Simulation summary

With r2SCAN+rVV10, we obtain for a surface Hf atom (bonded to 5 F and O; 1.8 Å below the surface's top heavy atom) of F-terminated amorphous HfO₂ (6.7 F nm⁻²) (remark: one small patch, and a learned potential made the glass; the surface is metastable, as it has a lower form) a shortest bond length Hf-F of 1.89 Å, a longest bond length Hf-F of 2.16 Å and a bond length Hf-O of 1.96 Å.